Simulation summary

| compound | space group | case | method | remark | result |
|---|---|---|---|---|---|
| Cs2RbIrO6 | Fm-3m | - | DFT-r2SCAN | - | m_e* 1.26 m0 |
| cubic CoIr3 intermetallic | Pm-3m | biaxially strained by +1.2% in the (001) plane | DFT-PBEsol | - | density of states within about 0.2 eV of the Fermi energy 1.446 states/eV per atom; average Fermi velocity 3.942 10⁵ m/s; E_strain 6.941 meV atom⁻¹; average in-plane stress (tensile positive) 6.923 GPa |
| Cs3Cl2Br | P-6m2 | -0.8% uniaxial strain along [0001] | GW (G0W0@PBE) | - | theoretical smallest direct gap 6.927 eV |
| C6NH6Br3 | P21/m | - | DFT (LDA) | - | theoretical smallest direct gap 3.356 eV |
| orthorhombic cesium magnesium cadmium phosphide (CsMg3CdP3) | Pmm2 | - | DFT-PBEsol | - | lowest zone-center optical phonon frequency (negative if imaginary) 38.65 cm^-1; orientationally averaged electronic relative permittivity ε_r,∞ 7.624; directionally averaged long-wavelength refractive index 2.761 |
| orthorhombic iron nickel platinum germanide (Fe2NiPtGe8) | Immm | - | DFT-HSE06 | - | theoretical bandgap 0.00 eV |
| tetragonal TiMo8 intermetallic | I4/mmm | - | DFT-PBEsol | without LO-TO splitting | highest-frequency Γ mode without LO–TO splitting 284 cm^-1 |
| cubic SnFe3 intermetallic | Pm-3m | - | DFT-PBEsol | - | bulk elastic modulus 173 GPa |